First-principles data

Calculations on HCHO adsorbed on a Ru(0001) slab already carrying 1.9 chd per nm² (1.59 nm² cell, chd: 1,3-cyclohexadiene) with rev-vdW-DF2 (remark: this method missed its lab check on clean surfaces; the clean surface's cell may differ in width) yield an adsorption energy relative to that on the clean surface (positive = destabilized) of -0.04 eV.
Calculations on MoH2Cp2 adsorbed on Mo(110) precovered with 11.4 O per nm² (cell cross-section 1.75 nm^2) with RPBE//rev-vdW-DF2 (remark: the same calculation in rev-vdW-DF2 missed its lab check on clean surfaces; an adsorbate's ring lies on the surface, and has nearly left its metal; an adsorbed state may be short-lived; it may split as it lands; the layer has a lower arrangement that the search missed) yield an adsorption energy relative to that on the clean surface (positive = destabilized) of 2.59 eV.